At the r2SCAN meta-GGA level, KAgO2 (C2/c) (+0.5% biaxial strain in the (001) plane) shows a static dielectric constant of 6.2.
At the HISS level, Pd2Si (Fm-3m) (remark: without LO-TO splitting) shows an ω_max(Γ) of 311 1/cm.